Calculated properties

With r²SCAN+rVV10 with HSE06 band edges, we obtain for Mg on Cd's site in wurtzite CdS [P63mc] (in the growth that favours it most, with chemical potentials relative to the elements of -1.83 eV for Mg and 0 eV for Cd) (remark: not checked against measurements) a formation energy E_f of the defect with charge +2 for a Fermi level at the top of the valence band of 0.88 eV, a formation energy E_f of the defect with charge 0 for a Fermi level at the top of the valence band of 0.12 eV and a defect formation energy E^f for a mid-gap Fermi level of 0.12 eV.
Calculations on the electron-attachment-induced fragmentation of vapor-phase SiClI2 into SiClI⁻ and neutral I with ωB97M-V//ωB97X-D3(BJ) (remark: not checked against measurements) yield a thermochemical onset at 0 K of -0.14 eV.
With binary-encounter-Bethe (BEB) theory on Hartree-Fock orbitals with an ωB97M-V threshold, we obtain for gaseous LaOF (name: fluorooxolanthanum) (remark: not checked against measurements; Hartree-Fock's electronic state may differ from DFT's) a total electron-impact ionization cross section at 70 eV of 8.04 Å², a total electron-impact ionization cross section at 100 eV of 8.10 Å², a total electron-impact ionization cross section at 200 eV of 6.80 Å², a total electron-impact ionization cross section at 500 eV of 4.19 Å² and a total electron-impact ionization cross section at 1000 eV of 2.58 Å².
Calculations on an isolated pair of neutral Al and P atoms (lowest electronic state found, relative to the separate atoms) with scalar-relativistic Hartree-Fock (remark: not checked against measurements) yield a V(r = 0.9 Å) of 78.74 eV, a V(r = 1 Å) of 54.26 eV, a V(r = 1.1 Å) of 38.11 eV, a V(r = 1.2 Å) of 26.76 eV, a V(r = 1.3 Å) of 18.46 eV and a V(r = 1.4 Å) of 12.34 eV.